1. Ba2SiTe4 (P2_1/m), Ni_{i}: r²SCAN+rVV10, against HSE06's band edges donor ionization energy 1.29 eV, depth of the deepest CTL from the closest band edge 0.48 eV
2. Y3Ga5O12 (Ia-3d), interstitial S: r²SCAN, against HSE06's band edges donor ionization energy 2.91 eV, defect acceptor level above the valence band edge 4.13 eV, depth of the deepest CTL from the closest band edge 2.44 eV
3. ordered CuIn0.5Al0.5Te2 (I-4), Co_{Cu}: r²SCAN+rVV10, against HSE06's band edges donor ionization energy 1.00 eV, depth of the deepest CTL from the closest band edge 0.55 eV, defect emission peak energy 0.63 eV, defect capture barrier E_b (classical) 0.27 eV
4. La2NHCl2 (Ibam), S_{Cl}: r²SCAN, against HSE06's band edges donor ionization energy 2.31 eV, defect acceptor level above the valence band edge 1.71 eV, depth of the deepest CTL from the closest band edge 1.71 eV
5. chalcopyrite cadmium germanium diarsenide, N_{i}: r²SCAN, against HSE06's band edges donor ionization energy 0.38 eV, depth of the deepest CTL from the closest band edge 0.06 eV
6. ordered CdTe0.2Se0.8 (P3m1), P_{i}: r²SCAN+rVV10, against HSE06's band edges donor ionization energy 0.54 eV, defect acceptor level above the valence band edge 0.58 eV, depth of the deepest CTL from the closest band edge 0.31 eV
7. cinnabar (mercury(II) sulfide), Sb_{S}: r²SCAN+rVV10, against HSE06's band edges donor ionization energy 1.38 eV, defect acceptor level above the valence band edge 1.10 eV, depth of the deepest CTL from the closest band edge 1.10 eV, defect emission peak energy 0.74 eV, defect capture barrier E_b (classical) 0.38 eV
8. Ag3AsS4 (silver tetrathioarsenate) (Pmn2_1), Mn_{As}: r²SCAN, against HSE06's band edges donor ionization energy 1.27 eV, defect acceptor level above the valence band edge 1.15 eV, depth of the deepest CTL from the closest band edge 0.41 eV